Simulation summary

Q: What does DD-PBE0 on HSE06 geometries give for the Pb_Hf defect in m-HfO2 (charge +1, spin 1/2, about C1 symmetry, nucleus: Hf with 7 O at 2.04 to 2.21 Å, 2.14 Å from the atom with the most spin) (remark: the isotropic part lacks core polarization)?
A: The Hf-177 isotropic HFCC is -18.1 MHz and the ¹⁷⁷Hf dipolar HFC A_dip (A∥ = A_iso + 2A_dip) is -0.72 MHz.

Q: What does DD-PBE0 on HSE06 geometries give for Ti_Hf-F_O in ordered Hf0.5Zr0.5O2 (No. 7) (polar orthorhombic phase, Hf and Zr in alternate (001) planes, charge -1, spin 1, on the O site with 2 Hf and 1 Zr at a mean 2.11 Å, about C1 symmetry, nucleus: Hf with 7 O at 2.06 to 2.22 Å, 3.38 Å from the atom with the most spin) (remark: hardly checked against measurements for such a metal; the isotropic part lacks core polarization)?
A: The Hf-177 isotropic HFCC is 5.05 MHz and the ¹⁷⁷Hf dipolar HFC A_dip (A∥ = A_iso + 2A_dip) is -0.16 MHz.